First-principles data

Calculations on CaCu₂Si₂ (Fmmm, no. 69) with PBEsol yield a bulk modulus B_0 of 103 GPa. Experiment gives CaCu2Si2 (I4/mmm) a bulk modulus of 93 GPa. With PBEsol, we obtain for CuHg₂AlS₄ (I4̄2m, no. 121) a bulk modulus B_0 of 73 GPa. With PBEsol, we obtain for BeCd2SeTe2 (P3m1) a bulk modulus B_0 of 46 GPa. Calculations on BaSr₂AlO (P4/mmm, no. 123) with SevenNet-0 (machine-learned potential) yield a bulk modulus B_0 of 37 GPa.